Calculated properties

crystal & space group & system & theory & remark & formation energy [eV] \\
\hline
NaCdSb & P4/nmm & neutral V$_\text{Cd}$, 24-atom simulation cell, with respect to the elemental phases & PBEsol+D3(BJ) & doubtful & 0.91 \\